Simulation summary

Q: What does ωB97M-V/C-PCM//B3LYP-D4 give for Si–N bond cleavage by F⁻ in the silicon nitride cluster model SiF3-NHSiH3 in aqueous solution (1 M etchant, 3 more waters treated explicitly, associative channel, distinct from the lowest-lying path found) (remark: this method missed its lab check; ωB97M-V's Si-N barriers are far below those from measured etch rates)?
A: The overall free-energy barrier ΔG‡ (25 °C, largest climb from the reactants or any earlier minimum) is 62.3 kJ mol⁻¹.